Simulation summary

compound & symmetry & system & method & remark & total magnetic moment per atom [μ_B/atom] \\
\hline
corundum-type V2O3 & - & - & GGA-PBEsol & - & 0.4 \\
CsUAuTe3(110) & Cmcm, orthorhombic & 8.4 Å thin film & r²SCAN & - & 0.3 \\
CoNi2 & P-3m1 & (0001) surface, 18.0 Å film & GGA-PBEsol & - & 1.0 \\
CuTa2O6(100) & Imm2, orthorhombic & 8.5 Å thin film & r2SCAN+D3(BJ)-ATM & - & 0.1 \\
InMnGaF6(11-20) & P312, trigonal & 8.1 Å thin film & HSE & - & 0.6 \\
FeIr2Ni(100) & I-4m2, tetragonal & 7.3 Å thin film & r²SCAN & - & 1.1 \\
PbRuTeO6 & P312 & - & r²SCAN & - & 0.2 \\
ScVP2O8 & C2/m & - & TASK & - & 0.2 \\
half-Heusler NiMnSb(110) & F-43m, cubic & 4.1 Å thin film & GGA-PBEsol & - & 1.3 \\
Li3UO4(100) & I4/mmm, tetragonal & 8.9 Å thin film & GGA-PBEsol & - & 0.1 \\
Fe2Ru3CoAl6 & Amm2, orthorhombic & - & GGA-PBEsol & - & 0.2 \\
Mn4CoPt3 & Pmmm & - & GGA-PBEsol & - & 2.2 \\
Nb2FeB2 & P4/mbm, tetragonal & - & PBEsol+SOC & - & 0.3 \\
BaCoSe2O8 & C2/m & - & B3PW91 & - & 0.2 \\
Hf2WTiO8(010) & Cmm2, orthorhombic & 10.1 Å thin film & HSE & - & 0.1 \\
Mn4RhAu3Sb4 & P-43m, cubic & - & LAK & - & 1.5 \\
VAlO3(100) & P21/m, monoclinic & 4.9 Å thin film & GGA-PBEsol & not the ground state & 0.4 \\
Sc3RhCo2(101) & P4/mmm, tetragonal & 8.9 Å thin film & HSE & - & 0.2 \\
MnCoTe2 & P-4m2, tetragonal & free-standing 2D crystal, 3 monolayers & HSE & - & 1.5 \\
Ag3Al7 & - & (110)-oriented film, approximately 12 Å thick, {551} in cubic notation, with cobalt replacing the outermost aluminum & GGA-PBEsol & - & 0.1 \\
Fe5O8(110) & C2/m, monoclinic & 4.8 Å thin film & r²SCAN & - & 1.7 \\
MnRuRhSi & F-43m, cubic & - & v2-sregTM & - & 1.0 \\
BaNiF6 & - & (11-20)-oriented film, t ≈ 11 Å, outermost F atoms replaced with Cl & optB88-vdW & - & 0.1 \\
MoCr3Rh4(100) & I4/mmm, tetragonal & 9.3 Å thin film & GGA-PBEsol & not the ground state; doubtful & 0.3 \\
PrCoGe(100) & P4/nmm, tetragonal & 4.1 Å thin film & GGA-PBEsol & doubtful: the cells may be in different spin or electronic states, so their differences needn't come from the stated change & 0.7 \\
FeNb2Te3S3 & Cm, monoclinic & - & GGA-PBEsol & - & 0.3 \\
HfVO4(001) & P21/c, monoclinic & 9.7 Å thin film & r²SCAN & - & 0.2 \\
ZnMoF6 & C2/m, monoclinic & free-standing 2D crystal, thickness 1 layer & HSE03 & - & 0.2 \\
CrMoAs2 & Pmc21 & (110) surface, 14.5 Å film & r²SCAN & doubtful & 0.5 \\
Hf2VSe3Te3 & Cm, monoclinic & free-standing 2D crystal, thickness 1 layer & r2SCAN+D3(BJ) & - & 0.2 \\
CsTiTe2 & C2/c & (001) surface, 5.9 Å film & HSE & - & 0.2 \\
Hf3Mn2Pd(101) & P4/mmm, tetragonal & 9.0 Å thin film & GGA-PBEsol & - & 0.4 \\